* amorphous gallium zinc oxide with an atomic Ga:Zn ratio of 1:2, Zn atom (bonded to 4 O at 1.92 to 2.00 Å), defect-free, melt-quenched sample 2: HSE06 on r2SCAN geometries (remark: such values missed their lab check; a learned potential made the glass) nuclear quadrupole coupling constant C_Q of ⁶⁷Zn 17.0 MHz
* Mn replacing Al at the metastable configuration of the θ-CuAl₂ Σ5 (310)[001] symmetric tilt GB, solute on the Al site 2.6 Å away from the interface plane, boundary area of 0.91 nm² per solute atom: DFT-r2SCAN (remark: not checked against measurements) segregation energy from substitutional solution in the CuAl₂ bulk (negative when the solute is bound) -0.37 eV
* AlN(10-10), with one NH2 on each top Al and one H on each top N, reaction N-H* + SiH2Cl2 → N-SiH2Cl* + HCl (first ligand exchange), 0.93 nm² cell: HSE06-D3(BJ)//r2SCAN+rVV10 (remark: not checked against measurements) E_ads before reaction (negative = bound) -1.29 eV, E_rxn (separated products vs. separated reactants) -0.20 eV, reaction energy at the most stable site found, from separated reactants to separated products -0.35 eV, reaction energy excluding product desorption (separated reactants to adsorbed products) -0.66 eV, desorption energy of the gas-phase product 0.47 eV
* Pt₂ZrIn intermetallic [Fm-3m], at the r2SCAN equilibrium geometry: r2SCAN + Boltzmann transport with a constant mean free path (remark: not checked against measurements; the lattice has imaginary phonons at 295 K in one or more functionals) [ρ(B) − ρ(0)]/ρ(0) (orbital, B ⊥ J, mean of three axes, Bλ = 100 T nm) 1.5 %, [ρ(B) − ρ(0)]/ρ(0) (orbital, B ⊥ J, mean of three axes, Bλ = 1000 T nm) 47 %, longitudinal Lorentz-force magnetoresistance Δρ/ρ0 (three-axis mean, B × mean free path = 100 T nm) 0.96 %, longitudinal Lorentz-force magnetoresistance Δρ/ρ0 (three-axis mean, B × mean free path = 1000 T nm) 19 %
* a-Ta₂O₅ with a surface OH coverage of 4.7 per nm², reaction O-H* + Ru(EtCp)2 → O-Ru(EtCp)* + EtCpH (Ru(EtCp)2 = bis(ethylcyclopentadienyl)ruthenium) at a full inhibitor layer of (dimethylamino)trimethylsilane (bound by SiMe3(NMe2) + H* → SiC3H9* + C2H7N; 3.9 per nm²), 10 Pa gas pressure, 1.27 nm² cell: transition-state theory on r2SCAN+rVV10 (remark: not checked against measurements; crowded by its periodic images; from a constrained structure, not a true saddle; one patch of a glass that a learned potential made; the final products' energy is unknown; the slab has a lower form; with estimated vibrations) log10(r_net / s⁻¹) per site at 150 °C, competing reactions neglected -75.0, log10(r_net / s⁻¹) per site at 250 °C, competing reactions neglected -61.1, log10(r_net / s⁻¹) per site at 350 °C, competing reactions neglected -51.7
* InGaZnO4 [P2/m], vacancy of O next to a vacancy of Zn, with its cations ordered, on the O site with 2 Ga + 2 Zn neighbours at a mean 1.99 Å, net spin 1 μB at charge +1 and 0 μB at charge 0: DFT-r2SCAN (remark: one charge is never the lowest (negative U); such energies were too low in their lab check) Eem for electron capture at q = +1 (vertical, if radiative) 1.37 eV, vertical excitation energy from the VBM to the defect level, initial charge state +1 0.42 eV
* layered hexagonal (held flat) AlN with Sc on 25% of the cation sites, clamped to the wurtzite phase's (0001) plane at +1% biaxial strain, one quasi-random Al36Sc12N48 cell: r2SCAN+rVV10 (remark: not checked against measurements) film energy relative to the wurtzite-type film 215.5 meV per formula unit
* HfZrO4 [Pc], C on O's site next to F on O's site, polar orthorhombic phase, Hf and Zr in alternate (001) planes, charge -3, on the O site with 2 Hf at 2.12 to 2.24 Å and 2 Zr at 2.15 to 2.26 Å and the O site with 2 Hf at 2.04 to 2.13 Å and 1 Zr at 2.17 Å, atom: C with 2 Hf at 2.10 to 2.11 Å, 2 Zr at 2.11 to 2.13 Å and 3 O at 2.66 to 2.72 Å, part of the defect: r2SCAN ΔSCF (remark: such values missed their lab check) C 1s core-level binding energy shift relative to substitutional C on the O site in charge state -2 -0.02 eV, initial-state contribution to the C 1s core-level shift relative to substitutional C on the O site in charge state -2 0.02 eV, final-state screening term in ΔEB(C 1s) relative to C_O(q = -2) -0.04 eV